Simulation summary

[r2SCAN molecular dynamics] H-terminated Si0.5Ge0.5(100)-(2×1) (one H per dimer atom) after addition of 0.8 HF per nm², recoil ejection of SiHF from the surface, individual trajectory after a 7.019 eV surface-normal kick toward the vacuum on SiHF as a whole, linked to the slab by 2 Si–Si bonds, its Si located 1.47 Å below the uppermost atom, 1.22 nm² cell at 0 K: restoring force on SiHF at 151.3 fs = 0.15 eV/Å